DFT results

Crystal & Space group & Case & Functional & Volume [Å³ per atom] \\
\hline
MgHgSe2 & P3m1 & - & AM05 & 27.9 \\
NbTi3Si2Ge2 & Pmm2 & -0.8% biaxial strain in the (001) plane & PET-MAD-S 1.6 (machine-learned potential) & 15.6 \\
Sc4In2GaAlN8 & Cm & +1.5% uniaxial strain along [010] & GGA-PBEsol & 11.1 \\
Li$_{2}$GeTeO$_{6}$ & R3, no. 146 & - & GGA-PBE & 9.8 \\
TaRuCoIn & P4mm & - & GGA-PBE & 15.7 \\
Zr$_{4}$Al$_{2}$CN & P-31m, no. 162 & - & GGA-PBEsol & 16.5 \\
MgSnO$_{2}$ (magnesium tin oxide) & P4mm, no. 99 & - & r2SCAN+D3(BJ) & 17.0 \\
PbSi$_{5}$C$_{3}$Ge$_{3}$ & P3m1, no. 156 & - & GFN1-xTB (tight binding) & 17.7 \\